Cd5OS4 in I-4m2, temperature: 300; Boltzmann equation in the hybrid HSE06; mean lattice thermal conductivity at 300 K by the Boltzmann equation in HSE06: 7.89 W/(m K); lattice thermal conductivity in its worst direction at 300 K by the Boltzmann equation in HSE06: 6.20 W/(m K); ratio of the best direction's lattice thermal conductivity to the worst's at 300 K by the Boltzmann equation in HSE06: 1.41; mean width of the phonons, as a share of their frequency, at 300 K by the Boltzmann equation in HSE06: 1.31 %; share of the lattice thermal conductivity that is tunnelling between modes at 300 K by the Boltzmann equation in HSE06: 1.74 %
NiWO4 in P2/c, temperature: 300; Boltzmann equation in the hybrid HSE06 (remark: without scattering by spins); mean lattice thermal conductivity at 300 K by the Boltzmann equation in HSE06: 7.77 W/(m K); lattice thermal conductivity in its worst direction at 300 K by the Boltzmann equation in HSE06: 5.68 W/(m K); ratio of the best direction's lattice thermal conductivity to the worst's at 300 K by the Boltzmann equation in HSE06: 1.85
rhombohedral Bi2Te3, temperature: 300; Boltzmann equation in the hybrid HSE06+D3 (remark: relaxed again to a c axis 7% shorter than its try's); mean lattice thermal conductivity at 300 K by the Boltzmann equation in HSE06: 2.19 W/(m K); lattice thermal conductivity in its worst direction at 300 K by the Boltzmann equation in HSE06: 1.47 W/(m K); ratio of the best direction's lattice thermal conductivity to the worst's at 300 K by the Boltzmann equation in HSE06: 1.73; mean width of the phonons, as a share of their frequency, at 300 K by the Boltzmann equation in HSE06: 1.70 %; share of the lattice thermal conductivity that is tunnelling between modes at 300 K by the Boltzmann equation in HSE06: 4.00 %; vs lab value: thermal conductivity = 3 W/(m K)
SrPbO2 in P21/m, temperature: 300; Boltzmann equation in the hybrid HSE06+D3; mean lattice thermal conductivity at 300 K by the Boltzmann equation in HSE06: 4.54 W/(m K); lattice thermal conductivity in its worst direction at 300 K by the Boltzmann equation in HSE06: 1.42 W/(m K); ratio of the best direction's lattice thermal conductivity to the worst's at 300 K by the Boltzmann equation in HSE06: 5.76; mean width of the phonons, as a share of their frequency, at 300 K by the Boltzmann equation in HSE06: 3.08 %; share of the lattice thermal conductivity that is tunnelling between modes at 300 K by the Boltzmann equation in HSE06: 3.97 %